Within transition-state theory on HSE06-D3(BJ)//r2SCAN+rVV10 with a ωB97M-V cluster correction, the etch step (*O)SiF3 + HCl(g) → *OH + SiClF3(g) (HCl breaking the last Si-O back bond; once the site has reacted with 1 HF) on amorphous SiO<sub>2</sub> with 4.1 × 10¹⁴ F atoms/cm² (Si site with initial Si-F bond lengths of 1.56, 1.57 and 1.57 Å and Si-O of 1.61 Å, cleavage of the 1.61 Å bond, 1.45 nm² surface cell) (remark: r2SCAN+rVV10 missed its lab check on barriers; one patch of a glass that a learned potential made; one site of one small amorphous model; the surface is metastable, as it has a lower form) is found to have a log10(r/s⁻¹) for barrier crossing per vacant site from the gas at 1 Torr and 25 °C of -19.2, a log10(r/s⁻¹) for barrier crossing per vacant site from the gas at 1 Torr and 250 °C of -10.0, a log10(r/s⁻¹) for barrier crossing per vacant site from the gas at 1 Torr and 600 °C of -4.9, a log₁₀[k(25 °C)/s⁻¹] for reaction from the adsorbed complex of -12.8 and a log₁₀[k(250 °C)/s⁻¹] for reaction from the adsorbed complex of -2.6.